Calculated properties

RPA@PBEsol predicts that Zn2Co2N (P4/mmm) (remark: doubtful: it includes the strain energy of another functional's geometry) has a ΔH_mix relative to Co4N (Pm-3m) and Zn4N (Pm-3m) of -52.09 meV per atom.